PtRhVW in Pmmm, orthorhombic
functional: hybrid DFT (HSE06)
electronic density of states near the Fermi level (within about 0.2 eV): 0.388 states/eV per atom
mean Fermi velocity ⟨v_F⟩: 7.350 10⁵ m/s
Hill shear modulus: 171.4 GPa
E_VRH: 432.8 GPa
Poisson's ratio (Voigt–Reuss–Hill average): 0.262
polycrystalline longitudinal sound velocity: 5.829 km s⁻¹

Mo3Nb4Ti2 in P-3m1, trigonal
functional: hybrid DFT (HSE06)
electronic density of states near the Fermi level (within about 0.2 eV): 0.991 states/eV per atom

PtAg in P-3m1
functional: hybrid DFT (HSE06)
electronic density of states near the Fermi level (within about 0.2 eV): 0.415 states/eV per atom
mean Fermi velocity ⟨v_F⟩: 8.431 10⁵ m/s

NbPtSi in P6_3mc, hexagonal
functional: hybrid DFT (HSE06)
electronic density of states near the Fermi level (within about 0.2 eV): 0.509 states/eV per atom

CaNi4P2Si in P4/mmm, tetragonal
functional: hybrid DFT (HSE06)
electronic density of states near the Fermi level (within about 0.2 eV): 0.383 states/eV per atom

CNb2 in Pnnm, orthorhombic
functional: r²SCAN+D3(BJ)+SOC
electronic density of states near the Fermi level (within about 0.2 eV): 0.391 states/eV per atom

Ca2PtAuP2 in P-6m2, +4.5% biaxial strain in the (001) plane, other dimensions held
functional: DFT (r2SCAN)
electronic density of states near the Fermi level (within about 0.2 eV): 0.258 states/eV per atom
strain energy E_s: 42.22 meV per atom
average in-plane stress (σ_xx + σ_yy)/2 (tensile > 0): 6.672 GPa

Al3NbRh2 in P4/mmm, tetragonal, -1% biaxial strain in the (001) plane
functional: DFT (PBEsol)
electronic density of states near the Fermi level (within about 0.2 eV): 0.379 states/eV per atom
strain energy E_s: 2.554 meV per atom
average in-plane stress (σ_xx + σ_yy)/2 (tensile > 0): -3.012 GPa

CGe7 in Amm2, orthorhombic
functional: DFT (LDA)
electronic density of states near the Fermi level (within about 0.2 eV): 0.096 states/eV per atom

NbNi2TiZn2 in P-3m1, trigonal, -1% uniaxial strain along [1-100]
functional: optB88-vdW
electronic density of states near the Fermi level (within about 0.2 eV): 0.459 states/eV per atom

B8 AlP, at 2 GPa
functional: HSE12s
electronic density of states near the Fermi level (within about 0.2 eV): 0.099 states/eV per atom

IrRh2Sb in I4/mmm, tetragonal
functional: hybrid DFT (HSE06)
electronic density of states near the Fermi level (within about 0.2 eV): 0.977 states/eV per atom
mean Fermi velocity ⟨v_F⟩: 3.243 10⁵ m/s

Al7MgY2 in P-4m2, tetragonal
functional: r²SCAN+D3(BJ)-ATM
remark: doubtful
electronic density of states near the Fermi level (within about 0.2 eV): 0.403 states/eV per atom

Ga7Zr in Fm-3m, cubic
functional: HSEsol
remark: doubtful
electronic density of states near the Fermi level (within about 0.2 eV): 0.435 states/eV per atom

Zr2CO in R-3m, +1% uniaxial strain along [0001], other dimensions held
functional: AM05
electronic density of states near the Fermi level (within about 0.2 eV): 0.296 states/eV per atom
mean Fermi velocity ⟨v_F⟩: 6.673 10⁵ m/s
strain energy E_s: 1.014 meV per atom
uniaxial stress (tension positive): 3.150 GPa

BaCu2Si2Sr in P-3m1, trigonal, on the lattice of BaCaCu2Si2
functional: DFT (r2SCAN)
electronic density of states near the Fermi level (within about 0.2 eV): 0.674 states/eV per atom
directionally averaged bare plasma frequency: 4.733 eV
ħω_p,ab: 5.668 eV
c-axis Drude plasma frequency: 1.719 eV
direction-averaged resistivity scaling figure of merit (ρ_0λ): 12.50 10⁻¹⁶ Ω m²
bulk resistivity × MFP, basal plane: 9.041 10⁻¹⁶ Ω m²

S3Sn in P4/mmm, tetragonal
functional: vdW-DF3-opt1
remark: doubtful
electronic density of states near the Fermi level (within about 0.2 eV): 0.607 states/eV per atom
mean Fermi velocity ⟨v_F⟩: 7.548 10⁵ m/s

CsCl-type CoGa, +2% uniaxial strain along [001]
functional: DFT (LDA)
remark: doubtful: the average over energy may be far from the value at the Fermi level itself, and can even change the other way
electronic density of states near the Fermi level (within about 0.2 eV): 0.580 states/eV per atom
mean Fermi velocity ⟨v_F⟩: 2.996 10⁵ m/s

Ag2La2O5 in C2/m, monoclinic, at 2 GPa
functional: HSE12s
electronic density of states near the Fermi level (within about 0.2 eV): 0.192 states/eV per atom

HfZrInAl in P4mm
functional: DFT (LDA)
electronic density of states near the Fermi level (within about 0.2 eV): 0.743 states/eV per atom
mean Fermi velocity ⟨v_F⟩: 3.941 10⁵ m/s

VRh3 in P63/mmc
functional: DFT (PBEsol)
electronic density of states near the Fermi level (within about 0.2 eV): 0.592 states/eV per atom

PdTa2 in P4/nmm, tetragonal, at 2 GPa
functional: vdW-DF-cx
electronic density of states near the Fermi level (within about 0.2 eV): 0.784 states/eV per atom

CoMn2Sn in F-43m, cubic, +1% biaxial strain in the (111) plane
functional: MS-PBEl
electronic density of states near the Fermi level (within about 0.2 eV): 0.582 states/eV per atom
mean Fermi velocity ⟨v_F⟩: 3.598 10⁵ m/s
strain energy E_s: 1.377 meV per atom
average in-plane stress (σ_xx + σ_yy)/2 (tensile > 0): 2.256 GPa

Si2Sn in Imma, orthorhombic, at 2 GPa
functional: DFT (r2SCAN)
electronic density of states near the Fermi level (within about 0.2 eV): 0.088 states/eV per atom

LuSiTi in P4/nmm, tetragonal
functional: r²SCAN+SOC
electronic density of states near the Fermi level (within about 0.2 eV): 0.800 states/eV per atom

Ti2TaNi in P4/mmm, on the lattice of Ti2MoNi
functional: OFR2
electronic density of states near the Fermi level (within about 0.2 eV): 1.120 states/eV per atom
mean Fermi velocity ⟨v_F⟩: 3.420 10⁵ m/s

Al2AuNb in P4/mmm, tetragonal, -2% biaxial strain in the (100) plane
functional: r²SCAN+SOC
electronic density of states near the Fermi level (within about 0.2 eV): 0.325 states/eV per atom
mean Fermi velocity ⟨v_F⟩: 4.943 10⁵ m/s
strain energy E_s: 10.00 meV per atom
average in-plane stress (σ_xx + σ_yy)/2 (tensile > 0): -5.085 GPa

Ba2SrZn2 in P-3m1
functional: r²SCAN+D4
electronic density of states near the Fermi level (within about 0.2 eV): 1.081 states/eV per atom

Al2NbRh in P4/mmm, tetragonal
functional: r²SCAN-L
electronic density of states near the Fermi level (within about 0.2 eV): 0.386 states/eV per atom
mean Fermi velocity ⟨v_F⟩: 4.865 10⁵ m/s

CdPd7 in Fm-3m, cubic, -2.4% uniaxial strain along [110]
functional: HISS
electronic density of states near the Fermi level (within about 0.2 eV): 0.902 states/eV per atom
strain energy E_s: 0.976 meV per atom
uniaxial stress (tension positive): -0.492 GPa

Ca3Sn in Pm-3m, cubic
functional: PBEsol+D3(BJ)
electronic density of states near the Fermi level (within about 0.2 eV): 0.527 states/eV per atom

S2Sc3Se2 in C2/m, monoclinic, +3% biaxial strain in the (001) plane
functional: MS-PBEl
electronic density of states near the Fermi level (within about 0.2 eV): 0.312 states/eV per atom